DFT results

Task: estimate the r²SCAN+rVV10 result for a sliding vdW homobilayer of GaSe (0° twist, initial stacking AbbA BccB, final stacking AbbA CaaC) (compressed along the stacking direction at 8 GPa, stacking written bottom first, anions in caps) (remark: not checked against measurements).
Answer: lattice constant (fixed at the lone layer's) 3.751 Å, change in the electrostatic potential step (vacuum above minus below) 116.8 mV, switchable 2D polarization (half the magnitude of the change in the vertical dipole per area) 0.517 pC/m, sliding barrier 79.51 meV per unit cell, sliding barrier per area 6.525 meV/Å² and 2D elastic constant C11 of one layer 84.3 N/m